DFT results

Compound  Case  Theory  Remark  Average back-bond ICOHP to Pt before surface modification (bonds that stay intact, surface Pt that receives 1 added O) [eV]  Mean ICOHP of the intact Pt–Pt back bonds after modification, for surface Pt bonded to 1 added O [eV]
initially bare Pt(111), after adsorbing 30.0 O per nm²  0.80 nm² cell  r2SCAN+rVV10  a rebuilt layer, which a real surface needn't reach; from a provisional projection; r2SCAN+rVV10's magnetism here may be an artefact  -1.03  -0.95